First-principles data

crystal	system	method	remark	common logarithm of the net per-site reaction rate in s⁻¹ at 150 °C, competition from other reactions ignored	common logarithm of the net per-site reaction rate in s⁻¹ at 250 °C, competition from other reactions ignored	common logarithm of the net per-site reaction rate in s⁻¹ at 350 °C, competition from other reactions ignored
amorphous SiO2 with 4.1 OH per nm²	reaction O-H* + Hf(MeCp)2Me(OMe) → O-Hf(MeCp)2(OMe)* + CH4 (Hf(MeCp)2Me(OMe) = methoxo(methyl)bis(methylcyclopentadienyl)hafnium) at a full inhibitor layer of bis(dimethylamino)dimethylsilane (bound by SiMe2(NMe2)2 + H* → SiC4H12N* + C2H7N; 2.1 per nm²), less one molecule per cell,, 1.45 nm² cell, gas at 10 Pa	transition-state theory on optB88-vdW//r2SCAN+rVV10	not checked against measurements; one patch of a glass that a learned potential made; the reference layer relaxed to a lower form; the slab has a lower form; with estimated vibrations	-2.7	-2.9	-3.0